DFT results

1. clean Ru(0001) surface, surface Ru atom (bonded to 9 Ru, and to C and O of the adsorbate; 0.1 Å above the adsorbate-free surface's top heavy atom) beside intact adsorbed butanal, coverage 0.99 per nm²: RPBE ΔSCF on r2SCAN+rVV10 geometries (remark: its lab check passed, but had no case like this) Ru 3d5/2 core-level binding energy (CLBE, Fermi-level reference, aligned to one measured peak) 279.79 eV, Ru 3d5/2 BE shift from the substrate signal -0.21 eV